First-principles data

According to MACE-MPA-0 (machine-learned potential), Bi₄CdZnSr₄ [Cm, No. 8] (+2.4% biaxial strain in the (001) plane) (remark: without LO-TO splitting) has a highest optical phonon frequency at Γ of 129 cm^-1.